Calculated properties

Compound	Space group	Case	Method	Remark	E_vac − E_CBM [eV]	experiment
ordered In0.4Al0.6N(100) surface	C2	7.3 Å film	r2SCAN	-	3.5	-
Sr2CdSb2(100) surface	Cmc21	9.5 Å film	LDA	-	3.5	-
SiP2	-	sheet	r2SCAN	-	4.2	-
CsNa2TaS4(100) surface	I-42m	3.6 Å film	r2SCAN	-	2.9	-
ordered PtS0.75Se1.25	Pm	sheet, 1 layer	LDA	doubtful	4.6	-
Ba2OHI	-	(100) film, about 12 Å thick (on the ordered crystal's own axes), with Ca for the outermost Ba	sX-LDA	-	1.9	-
AgTlI2	I4/mcm	(100) surface, 12.3 Å film	sX-LDA	-	4.7	-
CdSn4Te5(110) surface	I4	13.9 Å film	PBEsol	-	4.2	-
Si3Ge2Sn(010) surface	Cm	6.0 Å film, hydrogen-capped	LDA	-	3.3	-
Al2B2P3Sb(11-20) surface	R3m	3.7 Å film	LDA	-	4.3	-
ordered Cd0.5Hg0.5S(100) surface	P-4m2	18.6 Å film	HSE06	-	4.8	-
O'3-NaNiO2(100) surface	-	5.0 Å film	r2SCAN	-	6.1	-
MgCd2O3(100) surface	Cmc21	15.8 Å film	HSE06	-	4.2	-
MgBe2S3(010) surface	Cc	5.5 Å film	PBEsol	-	3.1	-
NaSnF2Cl	P21/m	(001) surface, 7.7 Å film	HISS	-	2.0	-
RbClF(110) surface	I4/mmm	8.4 Å film	PBEsol	-	3.1	-
LaSF	P-6m2	(11-20) surface, 16.4 Å film	LDA	-	3.7	-
HgZnS2	-	(110) film, about 8 Å thick (on the ordered crystal's own axes), with Te for the outermost S	LDA	-	4.0	-
ordered In0.8Ga0.2As(11-20) surface	R3m	8.5 Å film	HSE06	-	3.8	-
ScAgP2Se6	P-31c	sheet, 4 layers	TASK	doubtful: the cell may not be fully relaxed	3.6	-
CsAlH2	Cmcm	(100) surface, 14.8 Å film	LDA	-	2.4	-
ZrSe2Cl2	-	sheet	HSE06	-	4.1	-
CoCl3	R-3	sheet, 3 layers	MVS	-	5.7	-
anti-PbCl2-type Rb2Te(010) surface	-	8.2 Å film	r2SCAN	-	1.6	Rb2Te (phase not stated): electron affinity = 0.5 eV
ordered Sn0.25Ge0.75(110) surface	Pmm2	10.6 Å film, hydrogen-capped	r²SCAN+SOC	-	3.6	-
MgZn2WN4(100) surface	I-42m	7.0 Å film	HSE06	-	5.4	-
Mg2Pb3S4Se	R-3m	(11-20) surface, 4.0 Å film	r2SCAN	-	2.7	-
Ge5Te6(110) surface	C2/m	11.6 Å film	LDA	-	4.5	-
scheelite-type LiBiF4(101) surface	-	4.8 Å film	r²SCAN+D4	-	1.7	-
ordered CdSe0.5Te0.5(100) surface	P4/nmm	4.2 Å film	LDA	-	4.3	-
HfNiGe(110) surface	F-43m	12.3 Å film	HSE06	-	3.8	-
Pb2Cd2SnSe5(11-20) surface	R-3m	8.4 Å film	LDA	-	3.9	-